Calculated properties

crystal & symmetry & method & result \\
\hline
Al$_3$FeMn$_2$ & No. 123 & DFT-r2SCAN & permittivity at 633 nm (ε1) -1.6; permittivity at 633 nm (ε2) 22 \\
natisite-type GeNa$_2$O$_5$Ti & - & DFT-r2SCAN & mean Bader charge (Na) 0.88 e; mean Bader charge (Ti) 2.28 e; mean Bader charge (Ge) 2.47 e; mean Bader charge (O) -1.30 e \\
AgAl$_8$Ca$_3$ & No. 160 & DFT-r2SCAN & permittivity at 633 nm (ε1) -10; permittivity at 633 nm (ε2) 19 \\
Au$_3$Cu$_2$Ge & No. 123 & DFT-r2SCAN & states at Fermi level with spin-orbit coupling 0.28 per eV per atom \\
Ca2AlTiSi2O9F & P1 & DFT-r2SCAN & nearest neighbours (Si–O) 1.63 Å; nearest neighbours (Ti–O) 1.73 Å; nearest neighbours (Al–O) 1.81 Å; nearest neighbours (Al–F) 1.83 Å; nearest neighbours (Ca–O) 2.26 Å; nearest neighbours (Ca–F) 2.27 Å \\
Ag2O3 & Fdd2 & DFT-r2SCAN & electron mass (along c) 0.84 m_e; electron mass (along a) 0.85 m_e; electron mass (along b) 1.6 m_e \\
VCr3Ni12 & P4/mmm & DFT-r2SCAN & electrons per atom (filled shells, V 3d) 3.9; band centre from the Fermi level (filled shells, V 3d) -2.90 eV; electrons per atom (filled shells, Cr 3d) 5.1; band centre from the Fermi level (filled shells, Cr 3d) -2.37 eV; electrons per atom (filled shells, Ni 3d) 8.8; band centre from the Fermi level (filled shells, Ni 3d) -2.20 eV \\
CuHfScZr & No. 99 & DFT-r2SCAN & mean Bader basin volume (Sc) 13.9 Å³; mean Bader basin volume (Hf) 19.1 Å³; mean Bader basin volume (Zr) 25.6 Å³; mean Bader basin volume (Cu) 21.6 Å³ \\
C$_{21}$H$_{21}$OP & No. 146 & r2SCAN+rVV10 & mean electron mass 2.00 m_e \\
Al$_7$Cu$_2$Zr$_3$ & No. 166 & DFT-r2SCAN & states at the Fermi level per eV per atom of its element (Zr 4d) 0.81; states at the Fermi level per eV per atom of its element (Cu 3d) 0.070; states at the Fermi level per eV per atom of its element (Al 3p) 0.086 \\
C$_{12}$H$_{10}$CoN$_8$ & No. 2 & r2SCAN+rVV10 & effective density of valence states at 300 K 7.2e+20 per cm³; distance to the next valence band of its spin 0.08 eV \\
FeKO$_8$Tc$_2$ & No. 12 & r2SCAN+U & site moments (Fe) 3.44 μB; site moments (Tc) -0.19 μB \\
Ge$_2$IrMn$_2$RhTi$_2$ & No. 115 & DFT-r2SCAN & energy of formation -0.52 eV/atom \\
Li$_4$O$_7$P$_2$ & No. 14 & DFT-r2SCAN & electrons per atom (filled shells, P 3p) 1.1; band centre from the valence band top (filled shells, P 3p) -4.66 eV; electrons per atom (filled shells, O 2p) 5.1; band centre from the valence band top (filled shells, O 2p) -2.33 eV \\
CrGeMn$_2$N & No. 140 & DFT-r2SCAN & shear modulus 57.7 GPa; Young's modulus 145 GPa; Poisson ratio 0.26; density 6.49 g/cm³; hydrostatic bulk modulus 99.0 GPa; universal anisotropy index 0.24 \\
Ruddlesden-Popper Sr2SnO4 & I4/mmm & DFT-r2SCAN & distance to the next valence band 0.26 eV \\
AlI$_4$Li & No. 82 & r2SCAN+rVV10 & energy of formation -0.97 eV/atom \\
Cl$_6$KNp & No. 148 & r2SCAN+rVV10 & energy above hull 9 meV/atom; cohesive energy 3.72 eV/atom; density 3.59 g/cm³; formation energy with spin-orbit coupling -2.019 eV/atom \\
BaF$_7$Nb & No. 205 & DFT-r2SCAN & energy above hull 0.0 meV/atom; cohesive energy 5.38 eV/atom; density 4.97 g/cm³ \\
Mn$_6$Ta$_5$Ti & No. 65 & DFT-r2SCAN & permittivity at 633 nm (ε1) 22; permittivity at 633 nm (ε2) 34 \\
ZrP2S7 & Fddd & r2SCAN+rVV10 shifted to the HSE06 gap & refractive index at long wavelengths 2.42; electronic permittivity 5.85; refractive index at 589 nm 2.58; birefringence at long wavelengths 0.185; birefringence at 589 nm 0.232; onset of direct absorption at 1 per μm 2.62 eV \\
AlV$_3$Zr$_2$ & No. 166 & DFT-r2SCAN & resistivity times mean free path along worst axis 28.9 ×10⁻¹⁶ Ω m² \\
La$_3$O$_4$Se$_3$Sr & No. 38 & DFT-r2SCAN & interband ε2 (3 eV) 0.94; interband ε2 (5 eV) 3.4 \\
As$_3$AuPt$_4$Sr$_2$ & No. 115 & DFT-r2SCAN & unscreened plasma energy of free electrons 4.24 eV; least unscreened plasma energy over polarisations 3.16 eV; lowest plasmon 13.29 eV; sunlight absorbed by an opaque piece 47 %; daylight through a 10 nm film 28 %; width of hyperbolic range 0.00 eV \\